At the PBEsol level, AuAg5Sn6 (No. 164) (constrained to the AuCu5Sn6 lattice) shows a density of states within about 0.4 eV of the Fermi level of 0.297 states/eV per atom.
At the PBEsol+SOC level, CrPt4 (P-1) shows a density of states within about 0.4 eV of the Fermi level of 1.169 states/eV per atom, a largest spin moment on one atom of 2.289 μB and a largest orbital moment on one atom, in size of 0.124 μB.
At the r2SCAN level, NbCoGe (Pnma) (on the lattice of MnCoGe) shows a density of states within about 0.4 eV of the Fermi level of 0.591 states/eV per atom.
According to r2SCAN, Ni6Al5Si (No. 65) has a density of states within about 0.4 eV of the Fermi level of 0.376 states/eV per atom, a shear modulus (Hill average) of 79.76 GPa, a Young's modulus (Hill average) of 208.8 GPa, a Poisson's ratio (Hill average) of 0.309, a longitudinal speed of sound in a polycrystal of 6.837 km/s and a transverse speed of sound in a polycrystal of 3.596 km/s.